Ga$_3$Ba/SiO$_2$ by DFT-r2SCAN (remark: a learned potential made the glass) → WF_eff 2.800 eV, vacuum work function of the separated metal slab 2.282 eV, work of adhesion W$_{ad}$ for rigid separation 1.286 J/m^2
Ag$_3$Y/ZrO$_2$ by DFT-r2SCAN (remark: a learned potential made the glass; this method failed a lab check: effective work function on HfO₂) → WF_eff 3.623 eV
Ti$_3$Tc/ZrO$_2$ by DFT-r2SCAN (remark: a learned potential made the glass; this method failed a lab check: effective work function on HfO₂) → WF_eff 3.834 eV
TiSi on amorphous ZrO2 by DFT-r2SCAN (remark: a learned potential made the glass; this method failed a lab check: effective work function on HfO₂) → WF_eff 3.885 eV
crystalline V3Mo on amorphous ZrO2 with 4.5 O/nm² between them by DFT-r2SCAN (remark: a learned potential made the glass; this method failed its lab check) → WF_eff 3.846 eV
largely disordered MoSr/Al$_2$O$_3$, interfacial oxygen 4.5 nm⁻² by DFT-r2SCAN (remark: a learned potential made the glass; this method failed its lab check) → WF_eff 2.867 eV
crystalline Ir$_3$Ni/HfO$_2$, interfacial oxygen 7 nm⁻² by DFT-r2SCAN (remark: a learned potential made the glass; this method failed its lab check) → WF_eff 5.972 eV
crystalline MoZrN$_2$/Al$_2$O$_3$ by DFT-r2SCAN (remark: a learned potential made the glass; this method failed its lab check) → WF_eff 3.320 eV
crystalline Mg/Al$_2$O$_3$ by DFT-r2SCAN (remark: a learned potential made the glass; this method failed its lab check) → WF_eff 3.284 eV
crystalline TaWC$_2$/Al$_2$O$_3$, interfacial oxygen 2 nm⁻² by DFT-r2SCAN (remark: a learned potential made the glass; this method failed its lab check) → WF_eff 5.071 eV
crystalline Ta$_3$TiN$_4$/Al$_2$O$_3$ by DFT-r2SCAN (remark: a learned potential made the glass; this method failed its lab check) → WF_eff 5.228 eV
crystalline V$_3$TaN$_4$/ZrO$_2$ by DFT-r2SCAN (remark: a learned potential made the glass; this method failed its lab check) → WF_eff 3.640 eV
NbV/Al$_2$O$_3$ by DFT-r2SCAN (remark: a learned potential made the glass; this method failed a lab check: effective work function on HfO₂) → WF_eff 3.717 eV
largely disordered Sr3Ir on amorphous Al2O3 with 2 O/nm² between them by DFT-r2SCAN (remark: a learned potential made the glass; this method failed its lab check) → WF_eff 3.057 eV
crystalline Hf/HfSiO$_4$, interfacial oxygen 7 nm⁻² by DFT-r2SCAN (remark: a learned potential made the glass; this method failed its lab check) → WF_eff 3.908 eV
largely disordered LaTi/Al$_2$O$_3$ by DFT-r2SCAN (remark: a learned potential made the glass; this method failed its lab check) → WF_eff 3.454 eV
Ba$_3$Bi/HfO$_2$ by DFT-r2SCAN (remark: a learned potential made the glass; this method failed a lab check: effective work function on HfO₂) → WF_eff 3.213 eV
largely disordered Tc3Sr on amorphous Al2O3 with 4.5 O/nm² between them by DFT-r2SCAN (remark: a learned potential made the glass; this method failed its lab check) → WF_eff 3.376 eV
crystalline Ni$_3$Ir/ZrO$_2$ by DFT-r2SCAN (remark: a learned potential made the glass; this method failed its lab check) → WF_eff 4.675 eV
largely disordered PbRu/ZrO$_2$, interfacial oxygen 4.5 nm⁻² by DFT-r2SCAN (remark: a learned potential made the glass; this method failed its lab check) → WF_eff 4.589 eV
Y$_3$In/HfO$_2$ by DFT-r2SCAN (remark: a learned potential made the glass; this method failed a lab check: effective work function on HfO₂) → WF_eff 3.259 eV
crystalline W$_3$TiN$_4$/Al$_2$O$_3$, interfacial oxygen 2 nm⁻² by DFT-r2SCAN (remark: a learned potential made the glass; this method failed its lab check) → WF_eff 3.913 eV
crystalline Rh$_3$Cr/HfO$_2$, interfacial oxygen 7 nm⁻² by DFT-r2SCAN (remark: a learned potential made the glass; this method failed its lab check) → WF_eff 5.386 eV
crystalline HfZrN$_2$/ZrO$_2$, interfacial oxygen 7 nm⁻² by DFT-r2SCAN (remark: a learned potential made the glass; this method failed its lab check) → WF_eff 3.935 eV
crystalline HfAlC$_2$/Al$_2$O$_3$, interfacial oxygen 7 nm⁻² by DFT-r2SCAN (remark: a learned potential made the glass; this method failed its lab check) → WF_eff 5.135 eV
crystalline HfNb on amorphous Al2O3 with 7 O/nm² between them by DFT-r2SCAN (remark: a learned potential made the glass; this method failed its lab check) → WF_eff 3.567 eV
crystalline HfN/HfO$_2$, interfacial oxygen 2 nm⁻² by DFT-r2SCAN (remark: a learned potential made the glass; this method failed its lab check) → WF_eff 3.553 eV
Ru$_3$Al/ZrO$_2$ by DFT-r2SCAN (remark: a learned potential made the glass; this method failed a lab check: effective work function on HfO₂) → WF_eff 4.207 eV
crystalline CrPd/Al$_2$O$_3$, interfacial oxygen 7 nm⁻² by DFT-r2SCAN (remark: a learned potential made the glass; this method failed its lab check) → WF_eff 5.620 eV
CrTi/SiO$_2$ by DFT-r2SCAN (remark: a learned potential made the glass) → WF_eff 3.706 eV, vacuum work function of the separated metal slab 3.404 eV
RuSi/ZrO$_2$ by DFT-r2SCAN (remark: a learned potential made the glass; this method failed a lab check: effective work function on HfO₂) → WF_eff 4.185 eV
Pd$_3$Tl/HfO$_2$ by DFT-r2SCAN (remark: a learned potential made the glass; this method failed a lab check: effective work function on HfO₂) → WF_eff 4.596 eV